{"formula": "o-phase Hf₀.₅Zr₀.₅O₂(100) on an amorphous SiO₂ layer", "case": "O atom (bonded to 1 Si at 1.60 Å and 1 Hf at 2.05 Å with an angle of 99°; 4.5 Å from the defect's centre; 0.9 Å into the amorphous SiO2 from the interface) at an O vacancy (charge -2; 0.4 Å into the orthorhombic Hf0.5Zr0.5O2 from the interface) in a stack", "xc": "HSE06 ΔSCF", "remark": "atoms' shifts narrowly missed their lab check; one small model of the interface; the alloy is an ordered stand-in", "O 1s binding energy shift with respect to the same atom without the defect [eV]": -0.61}
{"formula": "ZrHfO₄", "sg": "#7", "case": "Mg–Y defect pair (Mg_Hf–Y_Zr), polar orthorhombic phase, Hf and Zr in alternate (001) planes, charge -1, atom: O with 1 O at 1.50 Å, 1 Mg at 2.22 Å, 1 Y at 2.29 Å and 1 Zr at 2.34 Å, 2.2 Å from the defect", "xc": "HSE06 ΔSCF on r2SCAN geometries", "remark": "such values missed their lab check", "O 1s binding energy shift with respect to the corresponding site in the pristine bulk [eV]": 2.38, "O 1s BE shift referenced to the mean over O sites in the pristine host [eV]": 2.14}
{"formula": "Al₂O₃ layer on the (0001) surface of GaN", "case": "O atom (bonded to 3 Al at 1.77 to 1.99 Å; 2.5 Å from the defect's centre; 4.2 Å into the amorphous Al2O3 from the interface at the N face (000-1) of GaN) at interstitial H (charge -1; 4.2 Å into the amorphous Al2O3 from the interface at the Ga face (0001) of GaN) in a stack", "xc": "HSE06 ΔSCF", "remark": "atoms' shifts narrowly missed their lab check; one small model of the interface; the glass has partly ordered", "E_B − ⟨E_B⟩ for O 1s (average taken inside the amorphous Al₂O₃ without the defect) [eV]": -1.07}
{"formula": "amorphous indium gallium zinc oxide with an atomic ratio of In:Ga:Zn = 1:4:1", "case": "O atom (of those within 4 Å) whose 1s level changes most at an O vacancy (charge +2)", "xc": "HSE06 ΔSCF on r2SCAN geometries", "remark": "not checked against measurements; a learned potential made the glass; without the cell's charged background, about 0.2 eV higher per unit of positive charge; most sites include a lasting rearrangement of the glass", "O 1s BE shift vs. the defect-free film's O mean (average of 34 sites) [eV]": 0.29, "ΔBE(O 1s) relative to the O mean in the defect-free film (min of 34 sites) [eV]": -0.68, "XPS binding-energy shift of O 1s from the oxygen average in the defect-free film (highest value among 34 sites) [eV]": 1.30, "O 1s core-level binding energy shift relative to the O average in the defect-free film, averaged over the 4 sites bonded to 2 Ga and 1 Zn [eV]": 0.55, "O 1s core-level shift (CLS) averaged over the 11 sites with 3 Ga as bonded neighbours and referenced to the mean O binding energy in the defect-free film [eV]": 0.47, "O 1s core-level binding energy shift relative to the O average in the defect-free film, averaged over the 3 sites bonded to 1 Ga and 2 Zn [eV]": -0.14}
{"formula": "amorphous indium gallium zinc oxide with an atomic ratio of In:Ga:Zn = 1:3:6", "case": "O atom (neighbours Ga at 1.84 Å (which has 4 O), Zn at 1.94 Å (4 O), Zn at 1.98 Å (3 O), Zn at 2.30 Å (4 O); 2.55 Å from the defect) at interstitial H (charge -1; as H on metal; nearest metals Zn at 1.7 Å, Zn at 1.7 Å, Ga at 2.9 Å, Zn at 3.1 Å and Ga at 3.4 Å)", "xc": "LAK ΔSCF on r2SCAN geometries", "remark": "not checked against measurements; a learned potential made the glass; usually not the lowest form at this charge; without the cell's charged background, about 0.2 eV higher per unit of positive charge", "XPS chemical shift ΔE_b of the O 1s level relative to its mean in the defect-free film [eV]": -0.04}
{"formula": "amorphous HfO₂/amorphous InGaZnO₄ heterostructure", "case": "O atom (bonded to 1 Ga at 1.91 Å, 2 Zn at 2.02 to 2.16 Å and 1 Sn at 2.15 Å; bonded to the added Sn; 1.7 Å into the amorphous InGaZnO4 from the interface) at Sn on Ga's site (charge +1; 3.3 Å into the amorphous InGaZnO4 from the interface) in a stack", "xc": "HSE06 ΔSCF", "remark": "atoms' shifts narrowly missed their lab check; one small model of the interface; includes a wider rearrangement of the stack", "E_B − ⟨E_B⟩ for O 1s (average taken inside the amorphous InGaZnO₄ without the defect) [eV]": 0.32}
{"formula": "β-Si₃N₄ (101̄0) facet functionalized with NH₂ at 4.5/nm² and NH at 4.5/nm²", "case": "O atom (in CHO2; bonded to C; accepting an H bond from N) of the adsorbed product of the step NH2* + HCOOH → O2CH* + NH3, surface coverage 0.76 nm⁻²", "xc": "HSE06 ΔSCF on r2SCAN+rVV10 geometries", "remark": "not checked against measurements; the product may have lower forms; less sure, as electrons probably drifted into a level that the hole pulls down", "chemical shift ΔE_b of the oxygen 1s binding energy relative to oxygen bonded to carbon in HCOOH vapour [eV]": -2.24}
{"formula": "amorphous HfO2 on monolayer MoS2", "case": "O atom (bonded to 5 Hf at 2.13 to 2.79 Å; 2.3 Å from the defect's centre; 6.1 Å into the amorphous HfO2 from the other interface) at an O vacancy (charge +2; 6.1 Å into the amorphous HfO2 from the interface) in a stack", "xc": "HSE06 ΔSCF on HSE06+D3(BJ) geometries", "remark": "atoms' shifts narrowly missed their lab check; one small model of the interface; includes a wider rearrangement of the stack", "E_B − ⟨E_B⟩ for O 1s (average taken inside the amorphous HfO₂ without the defect) [eV]": 0.49}
{"formula": "amorphous HfO2 on amorphous InGa3Zn2O8", "case": "O atom (bonded to 2 Ga at 1.89 to 1.96 Å, 1 In at 2.14 Å and 1 Zn at 2.22 Å; 3.6 Å from the defect's centre; 2.6 Å into the amorphous InGa3Zn2O8 from the interface) at an O vacancy with 2 N in place of 2 O beside it (charge +6; 0.5 Å into the amorphous InGa3Zn2O8 from the interface) in a stack", "xc": "PBEsol ΔSCF on HSE06 geometries", "remark": "atoms' shifts narrowly missed their lab check; one small model of the interface; includes a wider rearrangement of the stack; an unsure alignment; atoms move off their sites; the defect has rebonded away from its first site", "O 1s binding energy shift with respect to the same atom without the defect [eV]": 1.62, "initial-state contribution to the O 1s core-level shift relative to the same atom without the defect [eV]": 1.80, "final-state component of the O 1s CLS vs. the same atom in the defect-free cell [eV]": -0.18}
{"formula": "monoclinic HfO₂", "sg": "#14", "case": "Ba–H defect pair (Ba_Hf–Hᵢ), charge -1, atom: O with 2 Hf at 1.94 to 2.05 Å and 1 Ba at 2.38 Å, 2.4 Å from the defect", "xc": "HSE06 ΔSCF on r2SCAN geometries", "remark": "such values missed their lab check", "O 1s binding energy shift with respect to the corresponding site in the pristine bulk [eV]": -0.92, "O 1s BE shift referenced to the mean over O sites in the pristine host [eV]": -1.18}
{"formula": "amorphous indium gallium zinc oxide with an atomic ratio of In:Ga:Zn = 5:1:6", "case": "O atom (of a hydroxyl; neighbours In at 2.24 Å (which has 6 O), In at 2.28 Å (6 O), In at 2.34 Å (6 O); H at 0.996 Å; 1.0 Å from the defect) at interstitial H (charge +1; as a hydroxyl; nearest metals Zn at 2.4 Å, In at 2.5 Å, In at 2.6 Å, In at 2.7 Å and In at 3.0 Å)", "xc": "LAK ΔSCF on r2SCAN geometries", "remark": "a learned potential made the glass; the structure isn't a minimum in HSE06; without the cell's charged background, about 0.2 eV higher per unit of positive charge", "XPS chemical shift ΔE_b of the O 1s level relative to its mean in the defect-free film [eV]": 1.38}
{"formula": "amorphous In2O3", "case": "O atom (neighbours In at 2.13 Å (which has 5 O), In at 2.13 Å (5 O), In at 2.26 Å (6 O), In at 2.27 Å (6 O)), defect-free, quenched sample 5", "xc": "HSE06 ΔSCF on r2SCAN geometries", "remark": "not checked against measurements; a learned potential made the glass", "XPS chemical shift ΔE_b of the O 1s level relative to its mean in the defect-free film [eV]": 0.57}
{"formula": "amorphous indium gallium zinc oxide with an atomic ratio of In:Ga:Zn = 1:2:1", "case": "O atom (neighbours Ga at 1.81 Å (which has 4 O), Zn at 2.08 Å (5 O), In at 2.14 Å (5 O); 2.91 Å from the defect) at interstitial H (charge -1; as H on metal; nearest metals Ga at 1.6 Å, Zn at 2.6 Å, Ga at 2.8 Å, Zn at 2.9 Å and In at 3.0 Å)", "xc": "r2SCAN ΔSCF", "remark": "not checked against measurements; a learned potential made the glass; usually not the lowest form at this charge; includes a lasting rearrangement of the glass; without the cell's charged background, about 0.2 eV higher per unit of positive charge", "XPS chemical shift ΔE_b of the O 1s level relative to its mean in the defect-free film [eV]": -0.23}
{"formula": "structurally distorted (100)-oriented cubic TaN with a bare surface", "case": "O atom (in ClMoO2; bonded to Mo, and to Ta of the surface; one of 2 alike) of the adsorbed product of the step MoO2Cl2 → MoO2Cl* + Cl*, surface coverage 0.65 nm⁻²", "xc": "RPBE ΔSCF on r2SCAN+rVV10 geometries", "remark": "not checked against measurements; the thin slab distorts; the surface is metastable, as it has a lower form; the program warned about the relaxation's electronic state; the slab is probably too thin, so it may be 0.4 eV off; the product may have lower forms", "BE(O 1s) + Φ(adsorbate-free surface) − BE(O 1s, O bonded to Mo in MoO₂Cl₂ gas) [eV]": -5.02}
{"formula": "amorphous In-Ga-Zn oxide (In:Ga:Zn = 5:1:3)", "case": "O atom (neighbours Ga at 1.89 Å (which has 5 O), In at 2.11 Å (4 O), In at 2.42 Å (6 O), In at 2.61 Å (6 O); 2.82 Å from the defect) at an O vacancy with one H 2.5 Å away (charge -1; as H on metal; the missing O was bonded to 2 In, 1 Ga and 1 Zn; the metals nearest to the vacant site are In at 1.8 Å, In at 1.9 Å, In at 2.7 Å, In at 3.3 Å and Ga at 3.6 Å)", "xc": "HSE06 ΔSCF on r2SCAN geometries", "remark": "not checked against measurements; a learned potential made the glass; it may ionize in a larger cell; metals trap two of the electrons, and in HSE06 such forms are almost never as stable as charge +1; without the cell's charged background, about 0.2 eV higher per unit of positive charge", "XPS chemical shift ΔE_b of the O 1s level relative to its mean in the defect-free film [eV]": -1.12}
{"formula": "MgO", "sg": "Fm-3m", "case": "B on Mg's site next to Sc on Mg's site, charge +2, atom: O with 1 B at 1.41 Å and 4 Mg at 2.18 to 2.25 Å, 1.4 Å from the defect", "xc": "HSE06 ΔSCF on r2SCAN geometries", "remark": "such values missed their lab check", "change in oxygen 1s binding energy from its perfect-crystal value [eV]": 2.69}